Relaxed structures from a DFT study of S on N's site next to interstitial N in GaN (P63mc)

They can include metastable forms and reference structures, such as a clean host or a free molecule. Learned potentials proposed many of the starting structures, and made any amorphous part.

A periodic cell (Ga150N150S, charge +1, net moment 1 μB), relaxed in HSE06:
301
Lattice="15.9242 0 0 -7.9621 13.7908 0 0 0 15.534" pbc="T T T"
Ga 3.175 1.82 0
Ga 6.368 1.84 0
Ga 9.552 7.367 0
Ga 7.964 10.145 0.005
S -6.013 12.377 1.476
N -0.057 1.916 1.948
N 9.546 1.855 1.949
N -1.613 4.61 1.943
N 4.779 4.591 1.949
N 11.134 4.609 1.949
N -3.166 7.312 1.942
N 0.009 7.342 1.95
N 6.363 7.343 1.949
N 1.602 10.109 1.949
N -3.011 12.869 1.947
N 0.055 12.886 1.939
N 3.14 12.888 1.94
N 6.205 12.884 1.931
N 3.168 1.816 1.966
N 6.364 1.843 1.954
N 12.718 1.854 1.951
N 1.594 4.59 1.955
N 7.96 4.607 1.951
N 3.187 7.346 1.95
N 9.551 7.384 1.955
N -4.673 10.017 1.956
N -1.556 10.099 1.954
N 4.762 10.107 1.953
N 7.921 10.127 1.975
N -6.99 13.196 2.418
Ga 4.789 0.911 2.603
Ga 7.966 0.928 2.585
Ga 11.13 0.93 2.584
Ga 14.301 0.93 2.589
Ga -0.033 3.733 2.593
Ga 3.197 3.688 2.591
Ga 6.375 3.682 2.588
Ga 9.549 3.688 2.587
Ga 12.724 3.69 2.585
Ga -1.581 6.425 2.59
Ga 1.601 6.43 2.589
Ga 4.775 6.427 2.588
Ga 7.964 6.444 2.587
Ga 11.141 6.443 2.585
Ga -3.103 9.106 2.598
Ga 0.029 9.174 2.589
Ga 3.181 9.178 2.589
Ga 6.34 9.161 2.593
Ga 9.561 9.227 2.596
Ga -1.46 11.937 2.596
Ga 1.6 11.945 2.591
Ga 4.671 11.944 2.59
Ga 1.531 1.181 2.747
Ga -4.319 11.751 2.732
Ga 7.601 11.872 2.737
N 7.963 0.92 4.538
N 11.14 0.921 4.538
N 14.328 0.921 4.548
N -0.009 3.69 4.548
N 3.19 3.682 4.544
N 6.371 3.682 4.54
N 9.552 3.683 4.54
N 12.735 3.685 4.539
N -1.59 6.438 4.542
N 1.595 6.433 4.541
N 4.776 6.434 4.539
N 7.962 6.441 4.539
N 11.147 6.442 4.537
N -3.172 9.189 4.548
N 0.008 9.187 4.541
N 3.183 9.188 4.541
N 6.36 9.185 4.547
N 9.554 9.207 4.549
N -1.579 11.947 4.548
N 1.59 11.947 4.543
N 4.756 11.95 4.546
N 4.778 0.922 4.555
N -4.744 11.947 4.57
N 7.898 11.923 4.637
N 1.595 0.989 4.654
Ga -6.39 12.885 5.14
Ga 6.38 1.847 5.178
Ga 9.552 1.846 5.176
Ga 12.726 1.848 5.174
Ga -0.033 1.868 5.229
Ga 3.211 1.865 5.23
Ga -1.602 4.605 5.184
Ga 1.592 4.599 5.181
Ga 4.782 4.602 5.181
Ga 7.963 4.602 5.178
Ga 11.142 4.602 5.176
Ga -3.182 7.346 5.185
Ga 6.365 7.347 5.181
Ga 0.005 7.351 5.181
Ga 3.185 7.352 5.18
Ga 9.554 7.354 5.173
Ga -4.772 10.089 5.208
Ga -1.577 10.106 5.185
Ga 1.596 10.109 5.181
Ga 4.768 10.109 5.182
Ga 7.949 10.081 5.22
Ga -3.15 12.89 5.221
Ga 0.012 12.877 5.187
Ga 3.17 12.877 5.185
Ga 6.32 12.888 5.23
N 6.376 1.844 7.128
N 9.552 1.844 7.128
N 12.73 1.846 7.125
N -1.597 4.6 7.133
N 1.593 4.597 7.132
N 4.779 4.599 7.131
N 7.961 4.6 7.129
N 11.143 4.601 7.128
N -3.185 7.353 7.132
N 0.001 7.353 7.131
N 3.185 7.353 7.131
N 6.368 7.352 7.131
N 9.554 7.353 7.124
N -4.774 10.111 7.145
N -1.586 10.111 7.131
N 1.593 10.113 7.132
N 4.773 10.112 7.131
N -6.37 12.87 7.111
N 0.003 12.876 7.133
N 3.178 12.876 7.133
N -0.014 1.847 7.165
N 3.195 1.846 7.167
N 7.958 10.103 7.159
N -3.177 12.874 7.154
N 6.353 12.879 7.165
Ga 1.591 0.918 7.762
Ga 4.792 0.929 7.776
Ga 7.965 0.924 7.768
Ga 11.141 0.924 7.766
Ga 14.312 0.932 7.778
Ga -0.003 3.693 7.775
Ga 3.187 3.691 7.776
Ga 6.372 3.682 7.768
Ga 9.553 3.681 7.766
Ga 12.733 3.683 7.766
Ga -1.592 6.437 7.769
Ga 1.594 6.436 7.768
Ga 4.777 6.435 7.77
Ga 7.961 6.436 7.767
Ga 11.145 6.435 7.767
Ga -3.174 9.188 7.766
Ga 0.006 9.19 7.768
Ga 3.182 9.19 7.768
Ga 6.357 9.186 7.772
Ga 9.554 9.182 7.769
Ga -1.579 11.946 7.769
Ga 4.759 11.946 7.773
Ga -4.782 11.956 7.766
Ga 1.591 11.95 7.769
Ga 7.961 11.954 7.762
N 1.591 0.918 9.727
N 4.788 0.926 9.717
N 7.962 0.921 9.719
N 11.142 0.922 9.718
N 14.317 0.929 9.718
N -0.001 3.69 9.72
N 3.185 3.688 9.722
N 6.37 3.68 9.721
N 9.552 3.68 9.718
N 12.735 3.682 9.718
N -1.591 6.437 9.719
N 1.594 6.436 9.72
N 4.777 6.435 9.721
N 7.961 6.437 9.72
N 11.145 6.437 9.718
N -3.175 9.188 9.711
N 0.004 9.191 9.718
N 3.183 9.191 9.719
N 6.359 9.188 9.717
N 9.554 9.184 9.711
N -1.581 11.946 9.713
N 1.591 11.95 9.718
N 4.763 11.946 9.717
N -4.778 11.953 9.727
N 7.96 11.954 9.725
Ga 3.197 1.849 10.331
Ga -0.016 1.851 10.329
Ga -4.773 10.093 10.323
Ga 7.958 10.097 10.326
Ga -3.164 12.878 10.324
Ga 6.347 12.88 10.324
Ga 6.377 1.845 10.359
Ga 9.552 1.843 10.355
Ga 12.727 1.847 10.358
Ga -1.598 4.601 10.354
Ga 1.593 4.602 10.359
Ga 4.78 4.6 10.359
Ga 7.962 4.599 10.356
Ga 11.143 4.6 10.355
Ga 9.553 7.35 10.358
Ga -3.184 7.35 10.352
Ga 0.002 7.353 10.354
Ga 3.185 7.354 10.356
Ga 6.368 7.352 10.358
Ga -1.585 10.109 10.351
Ga 1.594 10.111 10.353
Ga 4.772 10.109 10.356
Ga -6.372 12.872 10.352
Ga 0.005 12.874 10.352
Ga 3.177 12.875 10.352
N 6.372 1.842 12.311
N 9.551 1.844 12.307
N 12.729 1.846 12.309
N -0.027 1.858 12.277
N 3.206 1.854 12.281
N -1.599 4.599 12.305
N 1.594 4.594 12.311
N 4.78 4.599 12.312
N 7.961 4.6 12.308
N 11.142 4.601 12.307
N -3.183 7.346 12.303
N 0.003 7.352 12.306
N 3.185 7.352 12.308
N 6.368 7.352 12.311
N 9.553 7.356 12.311
N -4.769 10.074 12.269
N -1.586 10.11 12.302
N 1.595 10.111 12.305
N 4.777 10.111 12.307
N 7.956 10.085 12.274
N -3.147 12.884 12.268
N 0.008 12.875 12.303
N 3.174 12.877 12.302
N 6.33 12.888 12.268
N -6.37 12.869 12.356
Ga 1.587 1.001 12.846
Ga -4.696 11.905 12.819
Ga 7.877 11.915 12.834
Ga 4.783 0.921 12.936
Ga 7.964 0.922 12.943
Ga 11.139 0.923 12.942
Ga 14.318 0.926 12.932
Ga -0.009 3.691 12.939
Ga 3.191 3.686 12.947
Ga 6.372 3.68 12.946
Ga 9.552 3.681 12.943
Ga 12.732 3.683 12.943
Ga -1.589 6.434 12.939
Ga 1.595 6.435 12.944
Ga 4.777 6.435 12.945
Ga 7.961 6.436 12.946
Ga 11.145 6.437 12.943
Ga -3.169 9.178 12.933
Ga 0.007 9.188 12.94
Ga 3.184 9.19 12.942
Ga 6.363 9.185 12.946
Ga 9.553 9.193 12.937
Ga -1.571 11.947 12.933
Ga 1.593 11.949 12.937
Ga 4.754 11.95 12.932
N 1.578 0.97 14.811
N -4.688 11.907 14.761
N 7.882 11.943 14.783
N 4.77 0.911 14.898
N 7.959 0.921 14.896
N 11.139 0.923 14.895
N 14.323 0.925 14.891
N -0.004 3.68 14.89
N 3.185 3.663 14.904
N 6.37 3.677 14.899
N 9.551 3.683 14.895
N 12.732 3.684 14.896
N -1.585 6.432 14.889
N 1.597 6.428 14.896
N 4.779 6.432 14.898
N 7.964 6.443 14.899
N 11.143 6.445 14.897
N -3.163 9.18 14.886
N 0.011 9.184 14.893
N 3.188 9.187 14.895
N 6.377 9.201 14.902
N 9.555 9.216 14.902
N -1.57 11.942 14.886
N 1.594 11.944 14.886
N 4.755 11.948 14.882
Ga -6.377 12.867 14.86
Ga -0.016 1.847 15.527
Ga 9.549 1.846 15.53
Ga 12.726 1.847 15.532
Ga -1.597 4.599 15.526
Ga 1.592 4.591 15.531
Ga 4.777 4.594 15.53
Ga 7.961 4.602 15.532
Ga 11.14 4.604 15.531
Ga -3.176 7.342 15.523
Ga 0.006 7.347 15.529
Ga 3.187 7.35 15.531
Ga 6.37 7.358 15.529
Ga -4.75 10.093 15.511
Ga -1.574 10.105 15.527
Ga 1.599 10.109 15.528
Ga 4.774 10.113 15.529
Ga -3.154 12.863 15.514
Ga 0.015 12.872 15.522
Ga 3.172 12.875 15.523
Ga 6.332 12.878 15.514

A periodic cell (Ga150N150S), relaxed in HSE06:
301
Lattice="15.9242 0 0 -7.9621 13.7908 0 0 0 15.534" pbc="T T T"
Ga 3.156 1.81 0.009
Ga 6.358 1.833 0.002
Ga 9.546 1.843 -0.001
Ga 12.73 1.844 0
Ga 7.958 4.599 0.001
Ga 11.139 4.602 -0.001
Ga 3.19 7.352 -0.001
Ga 9.553 7.368 0.002
Ga 7.972 10.153 0.009
S -5.925 12.61 1.53
N -0.066 1.933 1.931
N -1.615 4.611 1.942
N -3.159 7.294 1.941
N -4.661 9.96 1.948
N -2.994 12.848 1.947
N 0.066 12.88 1.941
N 3.161 12.884 1.942
N 6.254 12.881 1.931
N 3.154 1.832 1.974
N 6.355 1.834 1.956
N 9.545 1.848 1.951
N 12.724 1.848 1.953
N 1.594 4.598 1.955
N 4.781 4.597 1.95
N 7.957 4.6 1.953
N 11.134 4.6 1.951
N 0.014 7.341 1.951
N 3.193 7.35 1.952
N 6.371 7.351 1.95
N 9.551 7.37 1.956
N -1.549 10.088 1.954
N 1.611 10.108 1.951
N 4.777 10.111 1.955
N 7.952 10.143 1.974
Ga 4.765 0.892 2.596
Ga 7.96 0.922 2.584
Ga 11.136 0.927 2.585
Ga 14.323 0.924 2.588
Ga -0.034 3.737 2.59
Ga 3.197 3.689 2.594
Ga 6.369 3.673 2.588
Ga 9.547 3.682 2.588
Ga 12.727 3.683 2.585
Ga -1.576 6.42 2.592
Ga 1.606 6.433 2.59
Ga 4.783 6.432 2.588
Ga 7.965 6.439 2.588
Ga 11.144 6.436 2.584
Ga -3.097 9.087 2.599
Ga 0.036 9.173 2.59
Ga 3.194 9.183 2.59
Ga 6.365 9.177 2.594
Ga 9.572 9.219 2.596
Ga -1.456 11.929 2.599
Ga 1.614 11.945 2.592
Ga 4.709 11.951 2.59
Ga -4.344 11.702 2.685
N -6.871 13.161 2.744
Ga 1.498 1.192 2.764
Ga 7.678 11.897 2.765
N 7.961 0.917 4.538
N 11.138 0.921 4.54
N -0.017 3.707 4.547
N 3.197 3.7 4.547
N 6.371 3.678 4.542
N 9.551 3.679 4.541
N 12.734 3.684 4.54
N -1.589 6.441 4.544
N 1.597 6.438 4.543
N 4.778 6.435 4.54
N 7.962 6.434 4.542
N 11.148 6.437 4.538
N 0.012 9.187 4.542
N 3.185 9.189 4.543
N 6.356 9.172 4.547
N -4.724 11.921 4.543
N 1.589 11.946 4.544
N 4.743 11.951 4.547
N 4.772 0.92 4.551
N 14.329 0.921 4.551
N -3.167 9.179 4.55
N 9.552 9.198 4.551
N -1.571 11.943 4.55
N 1.591 1.066 4.693
N 7.835 11.88 4.693
Ga -6.411 12.895 4.962
Ga 6.373 1.84 5.174
Ga 9.55 1.842 5.176
Ga 12.728 1.845 5.172
Ga -0.041 1.886 5.242
Ga 3.215 1.881 5.236
Ga -1.605 4.61 5.185
Ga 1.592 4.601 5.18
Ga 4.785 4.606 5.182
Ga 7.961 4.597 5.179
Ga 11.141 4.599 5.176
Ga -3.182 7.345 5.187
Ga 6.365 7.344 5.182
Ga 0.006 7.352 5.181
Ga 3.188 7.353 5.18
Ga 9.555 7.352 5.174
Ga -4.772 10.089 5.201
Ga -1.578 10.105 5.183
Ga 1.598 10.11 5.181
Ga 4.774 10.111 5.18
Ga 7.94 10.065 5.236
Ga -3.162 12.879 5.201
Ga 0.01 12.874 5.187
Ga 3.167 12.875 5.185
Ga 6.308 12.883 5.242
N -6.372 12.872 7.048
N 6.376 1.842 7.127
N 9.55 1.842 7.129
N 12.724 1.847 7.126
N -1.601 4.604 7.136
N 1.592 4.6 7.133
N 4.78 4.601 7.134
N 7.96 4.598 7.132
N 11.141 4.599 7.129
N 6.367 7.35 7.134
N 9.554 7.348 7.127
N -3.187 7.352 7.135
N 0.001 7.354 7.133
N 3.186 7.354 7.133
N -4.775 10.106 7.14
N -1.586 10.109 7.132
N 1.594 10.113 7.133
N 4.774 10.112 7.133
N -3.177 12.873 7.14
N 0.002 12.874 7.135
N 3.175 12.875 7.136
N -0.026 1.856 7.176
N 3.204 1.854 7.173
N 7.958 10.089 7.174
N 6.341 12.885 7.177
Ga 1.589 0.905 7.724
Ga -4.801 11.965 7.73
Ga 7.973 11.962 7.724
Ga 4.79 0.924 7.771
Ga 7.962 0.922 7.768
Ga 11.139 0.923 7.767
Ga 14.307 0.933 7.783
Ga -0.005 3.696 7.778
Ga 3.187 3.692 7.778
Ga 6.37 3.679 7.769
Ga 9.551 3.679 7.767
Ga 12.732 3.682 7.767
Ga -1.593 6.439 7.771
Ga 1.594 6.437 7.769
Ga 4.778 6.435 7.773
Ga 7.961 6.435 7.769
Ga 11.144 6.434 7.768
Ga -3.178 9.191 7.764
Ga 0.004 9.191 7.769
Ga 3.184 9.192 7.769
Ga 6.358 9.185 7.778
Ga 9.557 9.18 7.771
Ga -1.587 11.947 7.764
Ga 4.759 11.947 7.778
Ga 1.589 11.951 7.771
N 1.589 0.92 9.701
N 4.788 0.923 9.713
N 7.96 0.921 9.72
N 11.14 0.922 9.72
N 14.313 0.93 9.721
N -0.002 3.696 9.722
N 3.185 3.691 9.723
N 6.368 3.678 9.723
N 9.551 3.679 9.72
N 12.733 3.682 9.72
N -1.592 6.439 9.721
N 1.594 6.438 9.721
N 4.777 6.436 9.725
N 7.961 6.436 9.723
N 11.145 6.436 9.72
N -3.176 9.189 9.711
N 0.004 9.192 9.719
N 3.183 9.191 9.721
N 6.358 9.187 9.724
N 9.556 9.183 9.713
N -1.584 11.946 9.711
N 4.76 11.945 9.723
N -4.779 11.953 9.701
N 1.59 11.95 9.721
N 7.959 11.955 9.701
Ga -0.012 1.849 10.318
Ga 3.19 1.845 10.319
Ga -4.775 10.103 10.32
Ga -1.588 10.11 10.35
Ga 7.96 10.105 10.319
Ga -6.373 12.873 10.329
Ga -3.175 12.874 10.32
Ga 6.355 12.876 10.318
Ga 6.372 1.841 10.36
Ga 9.55 1.842 10.357
Ga 12.726 1.846 10.36
Ga -1.599 4.602 10.356
Ga 1.593 4.603 10.36
Ga 4.778 4.599 10.362
Ga 7.96 4.598 10.358
Ga 11.142 4.599 10.357
Ga -3.186 7.354 10.353
Ga 0.002 7.355 10.355
Ga 3.185 7.355 10.358
Ga 6.368 7.353 10.362
Ga 9.553 7.352 10.36
Ga 1.593 10.112 10.355
Ga 4.772 10.11 10.36
Ga 0.001 12.873 10.353
Ga 3.177 12.875 10.356
N 6.368 1.84 12.313
N 9.548 1.842 12.309
N 12.726 1.846 12.31
N -0.029 1.86 12.265
N 3.202 1.852 12.27
N -1.602 4.601 12.305
N 1.594 4.597 12.311
N 4.778 4.598 12.315
N 7.959 4.599 12.311
N 11.141 4.6 12.309
N -3.184 7.349 12.304
N 0.004 7.353 12.307
N 3.187 7.354 12.311
N 6.369 7.353 12.315
N 9.552 7.356 12.313
N -4.77 10.082 12.266
N -1.586 10.11 12.301
N 1.596 10.111 12.307
N 4.778 10.112 12.311
N 7.959 10.091 12.27
N -6.37 12.871 12.312
N -3.155 12.881 12.266
N 0.005 12.874 12.304
N 3.176 12.877 12.305
N 6.337 12.886 12.265
Ga 1.583 0.985 12.837
Ga -4.718 11.918 12.835
Ga 7.901 11.927 12.838
Ga 4.773 0.917 12.936
Ga 7.959 0.92 12.945
Ga 11.139 0.923 12.945
Ga 14.321 0.925 12.926
Ga -0.008 3.689 12.934
Ga 3.188 3.678 12.948
Ga 6.369 3.677 12.948
Ga 9.55 3.68 12.945
Ga 12.732 3.683 12.945
Ga -1.591 6.437 12.939
Ga 1.595 6.435 12.946
Ga 4.778 6.435 12.949
Ga 7.962 6.436 12.949
Ga 11.145 6.438 12.945
Ga -3.175 9.184 12.934
Ga 0.006 9.19 12.942
Ga 3.187 9.192 12.946
Ga 6.371 9.191 12.948
Ga 9.554 9.198 12.936
Ga -1.58 11.948 12.934
Ga 1.592 11.95 12.939
Ga 4.763 11.953 12.934
N 1.563 0.989 14.779
N -4.7 11.907 14.766
N 7.887 11.943 14.779
N 4.761 0.909 14.898
N 7.955 0.919 14.898
N 11.138 0.923 14.897
N 14.321 0.925 14.885
N -0.007 3.692 14.883
N 3.184 3.662 14.904
N 6.368 3.673 14.9
N 9.549 3.681 14.897
N 12.732 3.683 14.897
N -1.585 6.436 14.888
N 1.6 6.431 14.898
N 4.782 6.433 14.9
N 7.965 6.439 14.9
N 11.144 6.442 14.898
N -3.165 9.18 14.884
N 0.014 9.186 14.894
N 3.193 9.189 14.898
N 6.383 9.203 14.904
N 9.555 9.213 14.899
N -1.571 11.941 14.884
N 1.596 11.945 14.888
N 4.761 11.951 14.883
Ga -6.387 12.882 14.98
Ga -0.017 1.857 15.516
Ga -1.598 4.602 15.525
Ga 1.593 4.592 15.531
Ga 4.774 4.591 15.532
Ga -3.176 7.346 15.525
Ga 0.007 7.348 15.53
Ga 6.373 7.361 15.532
Ga -4.756 10.103 15.521
Ga -1.577 10.104 15.528
Ga 1.602 10.11 15.53
Ga 4.782 10.115 15.531
Ga -3.165 12.858 15.52
Ga 0.012 12.869 15.524
Ga 3.177 12.874 15.525
Ga 6.346 12.877 15.516

A periodic cell (Ga150N150S, charge +1, net moment 1 μB), relaxed in DD-r2SCAN (18.4% exact exchange):
301
Lattice="15.8551 0 0 -7.9275 13.7309 0 0 0 15.4707" pbc="T T T"
Ga 3.158 1.811 0.002
Ga 6.339 1.831 0.001
Ga 12.671 1.839 -0.001
Ga 1.584 4.571 -0.001
Ga 7.926 4.582 0
Ga 9.51 7.334 0.002
Ga 7.927 10.1 0.005
S -5.984 12.366 1.473
N 6.335 1.834 1.947
N 9.504 1.846 1.942
N 12.663 1.846 1.944
N -0.059 1.911 1.94
N -1.608 4.591 1.936
N 1.586 4.571 1.948
N 4.758 4.572 1.942
N 7.925 4.586 1.944
N 11.085 4.588 1.942
N -3.154 7.28 1.934
N 0.009 7.31 1.943
N 3.173 7.314 1.943
N 6.336 7.311 1.941
N 9.509 7.351 1.948
N -4.654 9.973 1.949
N -1.549 10.054 1.947
N 1.595 10.064 1.942
N 4.742 10.063 1.946
N -2.999 12.81 1.941
N 0.054 12.829 1.932
N 3.126 12.831 1.933
N 6.179 12.827 1.923
N 3.153 1.81 1.96
N 7.889 10.083 1.966
N -6.973 13.153 2.428
Ga 4.766 0.905 2.593
Ga 7.93 0.923 2.575
Ga 11.082 0.925 2.575
Ga 14.24 0.925 2.579
Ga -0.035 3.72 2.584
Ga 3.184 3.674 2.582
Ga 6.346 3.665 2.579
Ga 9.507 3.671 2.578
Ga 12.668 3.673 2.576
Ga -1.575 6.398 2.581
Ga 1.594 6.402 2.58
Ga 4.755 6.399 2.579
Ga 7.93 6.415 2.578
Ga 11.092 6.414 2.575
Ga -3.091 9.066 2.588
Ga 0.029 9.133 2.58
Ga 3.167 9.138 2.579
Ga 6.313 9.12 2.584
Ga 9.521 9.186 2.586
Ga -1.455 11.883 2.587
Ga 1.592 11.892 2.582
Ga 4.651 11.892 2.58
Ga 1.524 1.191 2.744
Ga -4.309 11.698 2.72
Ga 7.568 11.816 2.728
N 4.756 0.917 4.537
N 7.928 0.915 4.52
N 11.092 0.916 4.52
N 14.267 0.916 4.53
N -0.009 3.674 4.53
N 3.176 3.667 4.527
N 6.343 3.665 4.523
N 9.51 3.666 4.522
N 12.679 3.668 4.521
N -1.583 6.411 4.524
N 1.587 6.405 4.523
N 4.755 6.406 4.522
N 7.927 6.412 4.521
N 11.099 6.414 4.52
N -3.159 9.149 4.531
N 0.008 9.147 4.523
N 3.169 9.148 4.523
N 6.333 9.145 4.529
N 9.513 9.166 4.531
N -1.573 11.895 4.531
N 1.583 11.894 4.525
N 4.735 11.898 4.528
N 1.589 0.988 4.642
N -4.726 11.896 4.552
N 7.865 11.87 4.62
Ga -6.363 12.83 5.124
Ga 6.352 1.838 5.158
Ga 9.51 1.837 5.156
Ga 12.671 1.839 5.153
Ga -0.034 1.861 5.211
Ga 3.199 1.858 5.213
Ga -1.596 4.585 5.164
Ga 1.585 4.579 5.162
Ga 4.762 4.582 5.161
Ga 7.928 4.581 5.158
Ga 11.093 4.582 5.156
Ga -3.169 7.315 5.165
Ga 0.004 7.319 5.161
Ga 3.171 7.32 5.16
Ga 6.337 7.315 5.161
Ga 9.513 7.322 5.153
Ga -4.752 10.045 5.189
Ga 7.915 10.036 5.201
Ga -1.57 10.062 5.165
Ga 1.588 10.065 5.162
Ga 4.747 10.065 5.162
Ga -3.138 12.833 5.2
Ga 0.011 12.82 5.167
Ga 3.156 12.821 5.165
Ga 6.293 12.832 5.21
N -0.015 1.84 7.139
N 3.182 1.839 7.141
N 6.347 1.835 7.1
N 9.51 1.835 7.1
N 12.674 1.837 7.097
N -1.591 4.58 7.105
N 1.585 4.577 7.104
N 4.758 4.579 7.103
N 7.926 4.58 7.101
N 11.095 4.58 7.1
N -3.172 7.321 7.104
N 0.001 7.321 7.103
N 3.171 7.321 7.103
N 6.34 7.32 7.103
N 9.512 7.321 7.096
N -4.754 10.067 7.117
N -1.58 10.067 7.103
N 1.586 10.069 7.103
N 4.752 10.068 7.103
N 7.923 10.059 7.131
N -6.343 12.814 7.085
N -3.164 12.818 7.125
N 0.002 12.819 7.105
N 3.164 12.819 7.104
N 6.325 12.822 7.137
Ga 1.584 0.915 7.733
Ga 4.771 0.925 7.747
Ga 7.93 0.92 7.738
Ga 11.092 0.92 7.736
Ga 14.249 0.927 7.748
Ga -0.004 3.677 7.745
Ga 3.173 3.676 7.747
Ga 6.344 3.665 7.738
Ga 9.511 3.665 7.735
Ga 12.677 3.666 7.736
Ga -1.585 6.409 7.739
Ga 1.586 6.408 7.738
Ga 4.756 6.407 7.74
Ga 7.926 6.408 7.737
Ga 11.096 6.407 7.736
Ga -3.161 9.148 7.736
Ga 0.005 9.15 7.738
Ga 6.329 9.146 7.742
Ga 9.513 9.142 7.739
Ga 3.168 9.15 7.738
Ga -4.761 11.903 7.736
Ga -1.573 11.894 7.739
Ga 1.584 11.898 7.739
Ga 4.738 11.894 7.743
Ga 7.925 11.902 7.732
N 1.583 0.914 9.689
N 4.767 0.922 9.679
N 7.927 0.917 9.681
N 11.093 0.918 9.679
N 14.254 0.925 9.68
N -0.002 3.674 9.682
N 3.171 3.672 9.684
N 6.341 3.664 9.682
N 9.51 3.664 9.679
N 12.679 3.665 9.679
N -1.585 6.408 9.68
N 1.586 6.408 9.681
N 4.756 6.407 9.683
N 7.926 6.409 9.681
N 11.096 6.409 9.68
N -3.161 9.148 9.673
N 6.331 9.148 9.679
N 9.512 9.144 9.673
N 0.003 9.15 9.679
N 3.169 9.15 9.68
N -4.758 11.901 9.689
N -1.575 11.894 9.674
N 1.584 11.897 9.679
N 4.741 11.893 9.678
N 7.925 11.902 9.687
Ga -0.016 1.843 10.288
Ga 3.182 1.841 10.29
Ga 6.349 1.836 10.319
Ga 9.51 1.835 10.314
Ga 12.671 1.838 10.317
Ga -1.592 4.581 10.314
Ga 1.585 4.582 10.319
Ga 4.759 4.58 10.319
Ga 7.927 4.579 10.315
Ga 11.094 4.579 10.314
Ga -3.17 7.318 10.311
Ga 0.001 7.321 10.313
Ga 3.17 7.322 10.315
Ga 6.339 7.32 10.317
Ga 9.511 7.317 10.318
Ga -4.753 10.048 10.283
Ga -1.579 10.065 10.31
Ga 1.586 10.067 10.313
Ga 4.75 10.065 10.315
Ga 7.923 10.052 10.285
Ga -6.345 12.816 10.312
Ga -3.151 12.822 10.284
Ga 0.005 12.817 10.312
Ga 3.162 12.819 10.312
Ga 6.319 12.824 10.283
N -0.028 1.85 12.228
N 3.192 1.846 12.232
N -4.749 10.03 12.22
N 7.921 10.04 12.225
N -3.133 12.827 12.22
N 6.301 12.832 12.219
N 6.343 1.834 12.263
N 9.508 1.836 12.258
N 12.673 1.838 12.259
N -1.593 4.579 12.256
N 1.586 4.574 12.262
N 4.758 4.578 12.263
N 7.925 4.58 12.259
N 11.093 4.581 12.258
N -3.169 7.314 12.254
N 0.003 7.319 12.257
N 3.171 7.32 12.259
N 6.34 7.319 12.262
N 9.511 7.324 12.262
N -1.58 10.065 12.253
N 1.587 10.066 12.256
N 4.755 10.067 12.258
N -6.343 12.812 12.306
N 0.007 12.819 12.254
N 3.16 12.821 12.253
Ga 1.579 0.996 12.794
Ga -4.676 11.853 12.768
Ga 7.842 11.862 12.782
Ga 4.761 0.916 12.885
Ga 7.928 0.917 12.891
Ga 11.09 0.919 12.891
Ga 14.255 0.922 12.881
Ga -0.01 3.675 12.887
Ga 3.176 3.669 12.896
Ga 6.344 3.664 12.895
Ga 9.51 3.665 12.891
Ga 12.676 3.667 12.892
Ga -1.583 6.406 12.887
Ga 1.587 6.406 12.893
Ga 4.755 6.407 12.894
Ga 7.926 6.407 12.894
Ga 11.096 6.408 12.892
Ga -3.156 9.137 12.882
Ga 0.006 9.148 12.889
Ga 3.17 9.149 12.891
Ga 6.335 9.144 12.895
Ga 9.511 9.153 12.886
Ga -1.565 11.895 12.883
Ga 1.585 11.896 12.886
Ga 4.733 11.898 12.881
N 1.569 0.966 14.748
N -4.668 11.854 14.701
N 7.846 11.889 14.722
N 4.748 0.906 14.839
N 7.923 0.916 14.837
N 11.09 0.919 14.835
N 14.26 0.92 14.831
N 3.17 3.646 14.844
N -0.005 3.665 14.83
N 6.341 3.66 14.839
N 9.508 3.667 14.835
N 12.676 3.667 14.836
N -1.579 6.404 14.829
N 1.59 6.399 14.837
N 4.758 6.404 14.838
N 7.929 6.414 14.839
N 11.094 6.416 14.837
N -3.15 9.139 14.827
N 0.011 9.144 14.833
N 3.173 9.146 14.835
N 6.348 9.16 14.842
N 9.513 9.176 14.843
N -1.563 11.89 14.826
N 1.586 11.892 14.826
N 4.734 11.896 14.822
Ga -6.351 12.81 14.8
Ga -4.729 10.05 15.45
Ga -0.016 1.839 15.464
Ga 9.507 1.838 15.469
Ga -1.592 4.579 15.464
Ga 4.756 4.573 15.468
Ga 11.09 4.583 15.469
Ga -3.163 7.31 15.462
Ga 0.006 7.315 15.467
Ga 3.172 7.318 15.469
Ga 6.341 7.325 15.467
Ga -1.568 10.06 15.465
Ga 1.591 10.065 15.466
Ga 4.752 10.068 15.467
Ga -3.141 12.806 15.453
Ga 0.014 12.816 15.46
Ga 3.157 12.818 15.461
Ga 6.304 12.821 15.451
